formula & method & result \\
\hline
cyclo-C(CC)CCH(O)CCHCH_ads at the Mo(111) surface & rev-vdW-DF2 & shortest C–Mo bond length between adsorbate and surface 2.18 angstrom; shortest O–Mo bond length between adsorbate and surface 2.16 angstrom; longest C-C bond length in the adsorbate 1.54 angstrom; intra-adsorbate C–O bond length 1.46 angstrom \\
CH3CH2CH2 adsorbed on Mo/N-terminated β-Mo2N(001) & rev-vdW-DF2 & shortest C–Mo bond length between adsorbate and surface 2.22 angstrom; shortest H–Mo bond length between adsorbate and surface 2.10 angstrom; longest C-C bond length in the adsorbate 1.53 angstrom; intra-adsorbate C–H bond length 1.14 angstrom \\